First-principles data

| Compound | Space group | System | Theory | Mean density of states in a window of roughly ±0.4 eV centred on E_F [states/eV per atom] |
|---|---|---|---|---|
| fluorite-type CoSi2 | Fm-3m | neutral Si interstitial, 48-atom cell | GGA-PBE | 0.276 |